Computed values

Compound	Space group	System	Method	Remark	Result
2H-WS2	P63/mmc	Sn on S's site	r2SCAN+rVV10 with HSE06 band edges	-	lowest stable charge state -2 e
bare W(110)	-	reaction [C2H3O2]* + Mo(MeCp)(CO)2(NO) → [C2H3O2]Mo(MeCp)(CO)(NO)* + CO (Mo(MeCp)(CO)2(NO) = dicarbonyl(methylcyclopentadienyl)(nitrosyl)molybdenum) at a full inhibitor layer of acetic acid (bound by AcOH → C2H3O2* + ½ H2; 7.4 per nm²), less one molecule per cell,, 1.48 nm² cell, gas at 10 Pa	transition-state theory on optB88-vdW//r2SCAN+rVV10	not checked against measurements; an unconfirmed saddle; with estimated vibrations	log10(r_net / s⁻¹) per site at 150 °C, competing reactions neglected -24.1; log10(r_net / s⁻¹) per site at 250 °C, competing reactions neglected -20.5; log10(r_net / s⁻¹) per site at 350 °C, competing reactions neglected -18.0
4H-silicon carbide	P63mc	F on the C site, on the quasi-cubic site of C, net spin 1 μB at charge +2 and 0 μB at charge +1	HISS + one-dimensional multiphonon theory with HSE06 coupling	one charge is never the lowest (negative U); from an extrapolated curve; such values missed their lab check badly, and real capture can be far faster	hole capture cross section by direct multiphonon emission at 300 K for the defect in charge state +1 6.8e-18 cm²
HfO2, polar orthorhombic phase (Pca21)	-	(101) film at -1% biaxial strain	LDA	not checked against measurements	one third of the trace of the static dielectric tensor at fixed strain 20.5; through-thickness static dielectric constant at fixed strain 20.1; average high-frequency dielectric constant ε_∞ 5.17; static dielectric tensor component ε_11 at fixed strain, with 1 along the long axis a 18.7; ε_b at fixed strain (static) 22.3; ε_33^S (static, polar axis c) 20.6
e + InS → In+ + S- + e (ion-pair production, gas phase)	-	-	PBE0-D3(BJ)//ωB97X-D3(BJ)	not checked against measurements	thermochemical threshold E_th(0 K) 6.84 eV
diamond cubic Si	Fd-3m	Bi on Si's site next to a vacancy of Si, net spin 2 μB at charge +1 and 1 μB at charge 0	r²SCAN	the spin is unsure; may be a broken-symmetry spin state; such energies were too low in their lab check	vertical PL energy, conduction band electron captured by the defect at q = +1 0.71 eV; vertical photoionization energy for electron emission from charge state 0 0.76 eV; vertical optical transition energy for hole ionization at q = +1 0.07 eV
Al-substituted (Rh site) asymmetric 52.2° Σ75 (3 -4 0)/(2 -11 10) boundary in RhAl (CsCl type)	-	lowest arrangement found, 3.01 antisite atoms per nm²	r2SCAN + Landauer transport	this method missed its lab check on pure metals' clean boundaries	specific resistance 4.87 fΩ m²; mean electron reflection probability for incidence from the (3 -4 0) grain 67.1 %; mean electron reflection probability for incidence from the (2 -11 10) grain 67.0 %; conductance per area from the Landauer formula 0.1377 ×10¹⁵ S/m²
low-cristobalite SiO2 (101) facet carrying trimethylsilyloxy groups at 2.4/nm² and OH at 2.4/nm²	-	C atom (in C5H8O2; bonded to 2 C and O) of reacted acetylacetone (enol) (turned into C6H11O2 (with CH3 from the slab, on Si)), coverage 0.61 per nm²	r2SCAN ΔSCF on r2SCAN+rVV10 geometries	not checked against measurements; one of several forms of this termination; other products may be lower	C 1s photoelectron peak shift on the binding-energy scale, measured from C bonded to O and 2 C in Hacac vapour with heavy neighbours 1.25, 1.43 and 1.50 Å away -2.16 eV; initial-state part of the C 1s shift (relative to C bonded to O and 2 C in gaseous Hacac, 1.25, 1.43 and 1.50 Å from its heavy neighbours) -1.13 eV; final-state (screening) part of the C 1s shift (relative to C bonded to O and 2 C in gaseous Hacac, 1.25, 1.43 and 1.50 Å from its heavy neighbours) -1.03 eV
gas-phase dissociative ionization e⁻ + SiH2(OSiMe3) → SiH2 + OSiMe3⁺ (rearranged) + 2 e⁻	-	-	PBE0-D3(BJ)//ωB97X-D3(BJ)	not checked against measurements	thermochemical threshold E_th(0 K) 10.57 eV
Mo(110) (clean surface)	-	reaction imidazole → C3H3N2* + H* (by C-H scission), 1.12 nm² cell, gas at 10 Pa	transition-state theory on rev-vdW-DF2//r2SCAN+rVV10	this method missed its lab check on sticking probabilities; an upper limit; no saddle was found	log10(r_net / s⁻¹) per site at 150 °C, competing reactions neglected 4.5; log10(r_net / s⁻¹) per site at 250 °C, competing reactions neglected 4.4; log10(r_net / s⁻¹) per site at 350 °C, competing reactions neglected 4.4; log10(r_net / s⁻¹) per site at 450 °C, competing reactions neglected 4.4
amorphous TiO2 with 4.1 OH per nm²	-	tricarbonyl(2,3-dimethylbutadiene)ruthenium adsorbed, 1.46 nm² cell	transition-state theory on r2SCAN+rVV10	not checked against measurements; one patch of a glass that a learned potential made	Arrhenius desorption activation energy of the intact molecule at 250 °C 0.90 eV; log10 of the prefactor of molecular desorption in s⁻¹ at 250 °C 18.2; log10 of the rate coefficient for molecular desorption in s⁻¹ at 150 °C 7.5; log10 of the rate coefficient for molecular desorption in s⁻¹ at 250 °C 9.6; log10 of the rate coefficient for molecular desorption in s⁻¹ at 350 °C 10.9; log10 of the rate coefficient for molecular desorption in s⁻¹ at 450 °C 11.9
Si (Fd-3m) with Sb on 1.56% of the Si sites (7.7×10²⁰ cm⁻³)	-	periodic array of neutral dopants, at the undoped r2SCAN lattice, no spin-orbit coupling	LAK on r2SCAN geometries	the same calculation in HSE06 missed its lab check	Fermi energy measured from the top of the valence band 1.341 eV; m*_e,opt 0.376 m0; intraband plasma frequency 1.69 eV
AlN(0001) with 0.75 ML OH and 0.25 ML H2O on the top-layer Al sites	-	etch step *Al + *OH + HF(g) + H2O(g) → *Al-F + H2O(g) + H2O(g) (HF turning OH into H2O, with H2O as the proton's relay), 1.00 nm² cell	r2SCAN+rVV10	other bonds change too; the polar slab has an unscreened field; the surface is metastable, as it has a lower form	zero-point correction to the activation barrier (from an intermediate) 0.00 eV; zero-point energy correction to the TS energy with respect to the isolated reactants 0.23 eV; zero-point energy correction to the reaction energy from separated reactants to separated products 0.00 eV
a free-standing (110) film of 7 cation layers cut from monoclinic (P21/c) Hf0.5Zr0.5O2	-	Hf and Zr in alternate planes, bare	r2SCAN+rVV10	not checked against measurements	cation Bader charge averaged over cation layer 7 (layer 1 at the face with the higher vacuum level) 2.58 e
bare Cu(111)	-	Cl atom (in CCl2; bonded to C, and to Cu of the surface; one of 2 alike) of reacted CCl4 (split into CCl2 (on Cu) and 2 × Cl (on Cu)), coverage 1.14 per nm²	r2SCAN ΔSCF on r2SCAN+rVV10 geometries	its lab check passed, but had no case like this; other products may be lower	chlorine 2p3/2 electron binding energy below the Fermi level after calibration against a single experimental peak 199.66 eV
aqueous conversion of [Hg(C3H4N2)(H2O)5]²⁺ (distorted octahedral, singlet, ligand bound by 1 ring N, protonated at ring N) to [Hg(C3H4N2)(H2O)]²⁺ (linear, singlet, ligand bound by 1 ring N, protonated at ring N)	-	balanced by liquid water; ligand, in any protonation state: imidazole	ωB97M-V/SMD//B3LYP-D4 with no outer waters	not checked against measurements	standard-state Gibbs free energy change (25 °C) 10.3 kJ mol⁻¹